Simulation summary

rMS-RPBEl gives CCr2LaSi2 in P4/mmm (+1% uniaxial strain parallel to [001]) a DOS within ~0.2 eV of E_F of 0.562 states/eV per atom, an E_strain of 1.214 meV/atom and a uniaxial normal stress (compression negative) of 2.611 GPa. DFT-r2SCAN predicts that AsP3 in P-3m1 (remark: doubtful: it includes the strain energy of another functional's geometry) has a formation energy of 0.05 eV atom⁻¹.